Formula; Symmetry; Case; Theory; Remark; Pairwise interaction energy ΔE_int (positive = repulsive) [eV]
Ge15P; R-3m; close pair; AM05; doubtful: it includes the strain energy of another functional's geometry; -0.092
trigonal CdPd₅Au₃In₃Sn₃; #157; large pair separation; MACE-MPA-0 (machine-learned potential); doubtful: the cell, or its vacuum, may be too small for this result; 0.081